Calculated properties

When rhombohedral Al4CdAs4Se in R3m is calculated with r²SCAN+rVV10, the max. principal κ_L (300 K, BTE, r2SCAN) is 20.89 W/m·K.